First-principles data

| formula | space group | case | method | remark | result |
|---|---|---|---|---|---|
| Sc₃Ga₂Al₃N₈ | Pm, monoclinic | - | r²SCAN | doubtful | directionally averaged hole effective mass (harmonic mean) 4.469 m_0 |
| GaAl₃B₂N₆ | Cm, monoclinic | - | GGA-PBE | - | directionally averaged hole effective mass (harmonic mean) 0.762 m_0; polycrystalline shear modulus in the Voigt-Reuss-Hill approximation 126.8 GPa; Hill Young's modulus EH 320.0 GPa; polycrystalline Poisson's ratio ν (Hill average) 0.261; hardness (Vickers, empirical estimate) 19.15 GPa; speed of sound (longitudinal, polycrystalline) 10.06 km/s |
| 3R-tungsten disulphide | R3m, rhombohedral | 2D slab, layer number N = 1 | LDA | doubtful | directionally averaged hole effective mass (harmonic mean) 0.404 m_0 |
| CaCu₂O₂ | I4₁/amd, tetragonal | - | GGA-PBE | - | directionally averaged hole effective mass (harmonic mean) 0.636 m_0 |